(V_O + 2H) defect near the interface of Al2O3 with the GaN(0001) substrate, 4.8 Å into the amorphous Al2O3 from interface 1, the Ga face, (0001), of GaN against Al2O3 / r2SCAN (remark: one site in one model; a lower state of another sort isn't counted; a lower structure may be missing; includes a wider rearrangement of the stack; not checked against measurements) / binding energy (positive if bound) relative to 2 separate atoms of interstitial H 5.1 Å into the amorphous Al2O3 (Fermi level at mid-gap of GaN) -0.47 eV